With r2SCAN+rVV10, we obtain for hydrogen iodide (HI) in C2/c a Bader partial charge averaged over H sites of -0.02 e and a Bader partial charge averaged over I sites of 0.02 e.
Calculations on hexagonal gadolinium disilicide with r2SCAN yield a Bader partial charge averaged over Gd sites of 1.46 e and a Bader partial charge averaged over Si sites of -0.73 e.